BaHfSe3 [No. 63] by PBEsol -> enthalpy of formation -1.58 eV/atom
In4Se3S [Pm], neutral S vacancy, 32-atom cell by sX-LDA -> theoretical largest Eg near the Fermi energy 0.798 eV, theoretical energy gap between occupied and unoccupied states 0.798 eV
NiAs-type cobalt monosulfide, (10-10) surface plane, thickness t = 11.4 Å by HSE06 -> workfunction 5.20 eV; vs observed: CoS (P63/mmc): work function = 4.21 eV (powder, UPS)
Ga4BP4Sb [No. 160], (11-20) surface plane, thickness t = 7.6 Å by HSE06 -> electron affinity 4.12 eV
hexagonal InGaO3 [P63/mmc], Ru substituting for In, 1 in 6 by r2SCAN (remark: doubtful: the cell isn't fully relaxed) -> M_tot per cell 1.045 Bohr magnetons, largest local magnetic moment (spin contribution) 0.786 Bohr magnetons
ordered Cd0.5Hg0.5O [No. 166], (11-20) surface plane, thickness t = 7.0 Å by TPSS -> valence band maximum below the vacuum level 5.41 eV
MgCd2SSe2 [No. 156], (11-20) surface plane, thickness t = 7.8 Å by HISS+SOC -> electron affinity 3.78 eV
PbCd3Se4 [Pm], As substituting for Se (site 1 of 4), 6.25% As by HISS -> theoretical largest Eg near the Fermi energy 0.418 eV, theoretical energy gap between occupied and unoccupied states 0.316 eV, M_tot per cell 1 Bohr magnetons, largest local magnetic moment (spin contribution) 0.203 Bohr magnetons